Computed values

Calculations on the band of the O-H stretch of hydrogen-bonded OH bonded to two Hf (one mode per cell) at the reacting site before the step O-H* + ZnEt2 → O-ZnEt* + C2H6 on hydroxylated monoclinic HfO2(-111), with 2.3 terminal OH and 2.3 bridging OH per nm² (1.3 nm² cell) with rev-vdW-DF2 (remark: not checked against measurements) yield an infrared intensity (per cell, field normal to the surface) of 38 km/mol.
With rev-vdW-DF2, we obtain for the band of the rock of SiH2 bonded to two O (mixed with the bend of OH bonded to Si; one mode per cell) at the reacting site after the step O-SiH3* + H2O → O-SiH2(OH)* + H2 (earlier: SiH3(NiPr2) binds at O-H and loses NiPr2 as HNiPr2) on α-cristobalite SiO2(101) surface with 4.9 single silanol groups per nm² (cell area 1.6 nm²) (remark: not checked against measurements; the product may have lower forms) an infrared intensity (per cell, field normal to the surface) of 0.0 km/mol.
With DFT-PBEsol, we obtain for the band of the symmetric Si-H stretch of SiH2 bonded to Cl and Si (one mode per cell) at the reacting site after the step SiH2Cl2(g) → SiH2Cl* + Cl* (at two bonded surface atoms (bare Si and bare Si)) on otherwise hydrogen-terminated Si(110) surface (cell area 1.3 nm²) (remark: not checked against measurements; the product may have lower forms; rough, from few k-points) an infrared intensity (per cell, summed over both in-plane directions) of 180 km/mol.
Calculations on the band of the rock of CH3 bonded to Si (mixed with the antisymmetric Si-C stretch of CH3 bonded to Si; skeletal bend at Si bonded to two C and two N; the 2nd highest in wavenumber of 4 such; one mode per cell) at the reacting site after the step N-H* + SiMe3(NMe2) → N-SiMe2(NMe2)* + CH4 on (0001)-oriented β-Si3N4 with 6.0 NH2 and 6.0 NH surface species per nm² (cell area 1.5 nm²) with rev-vdW-DF2 (remark: not checked against measurements; the product may have lower forms) yield an infrared intensity (per cell, field normal to the surface) of 7.2 km/mol.
With DFT-PBEsol, we obtain for the band of the Si-H stretch of SiH bonded to three C (5 modes per cell) at the reacting site before the step Si-H* + HfCl4 → Si-HfCl3* + HCl on 4H-SiC(0001), with one H on each top Si atom (1.0 nm² cell) (remark: not checked against measurements; rough, from few k-points) an infrared intensity (per cell, summed over both in-plane directions) of 0.0 km/mol.
Calculations on the band of the Hf-Cl stretch of Cl bonded to Hf (2 modes per cell) at the reacting site after the step HfCl4 → HfCl3* + Cl* on bare Ge(100), with buckled dimers (p(2×2)) (1.3 nm² cell) with rev-vdW-DF2 (remark: not checked against measurements; the product may have lower forms) yield an infrared intensity (per cell, field normal to the surface) of 25 km/mol.
With rev-vdW-DF2, we obtain for the band of the As-H stretch of AsH bonded to three Ga (6 modes per cell) on OH/H-terminated GaAs(110) (one OH on each surface Ga, one H on each surface As) (cell area 1.4 nm²) (remark: not checked against measurements) an infrared intensity (per cell, field normal to the surface) of 13 km/mol.
Calculations on the band of the bend of OH bonded to two Al (the highest in wavenumber of 3 such; one mode per cell) at the reacting site after the step O-H* + SiMe3(NMe2) → O-SiMe3* + HNMe2 on hydroxylated α-Al2O3(0001) with a bridging OH density of 15.3 nm⁻² (cell area 1.4 nm²) with DFT-PBEsol (remark: not checked against measurements; the product may have lower forms; rough, from few k-points) yield an infrared intensity (per cell, summed over both in-plane directions) of 440 km/mol.
With DFT-PBEsol, we obtain for the band of the Ga-O stretch of OH bonded to Ga (one mode per cell) at the reacting site after the step H2O(g) → OH* + H* (at two bonded surface atoms (bare Ga and bare N)) on clean GaN(10-10) (1.3 nm² cell) (remark: not checked against measurements; the product may have lower forms) an infrared intensity (per cell, field normal to the surface) of 27 km/mol.
Calculations on the band of the bend of GeH bonded to Ge and two Si (2 modes per cell) at the reacting site after the step Si-H* + MoO2Cl2 → Si-MoO2Cl* + HCl on hydrogen-covered (100) face of Si0.5Ge0.5 (2×1 phase, one H bound to each dimer atom) (cell area 1.2 nm²) with DFT-PBEsol (remark: not checked against measurements; one random arrangement of the alloy; the product may have lower forms; rough, from few k-points) yield an infrared intensity (per cell, summed over both in-plane directions) of 870 km/mol.
Calculations on the band of the symmetric N-H stretch of weakly hydrogen-bonded NH2 bonded to Al (one mode per cell) at the reacting site after the step N-H* + Hf(NMe2)4 → N-Hf(NMe2)3* + HNMe2 on NH2/H-terminated AlN(10-10) (one NH2 on each surface Al, one H on each surface N) (cell area 0.9 nm²) with DFT-PBEsol (remark: not checked against measurements; the product may have lower forms; rough, from few k-points) yield an infrared intensity (per cell, summed over both in-plane directions) of 7.2 km/mol.
With DFT-PBEsol, we obtain for the band of the symmetric Ru-N stretch of NH bonded to N and two Ru (mixed with the skeletal bend at NH bonded to N and two Ru; skeletal bend at Ru bonded to N and 9 Ru; one mode per cell) at the reacting site after the step N2H4 → NHNH2* + H* (N2H4 dissociates at a bond to H) on adsorbate-free Ru(0001) (cell area 1.0 nm²) (remark: not checked against measurements; the product may have lower forms) an infrared intensity (per cell, field normal to the surface) of 0.3 km/mol.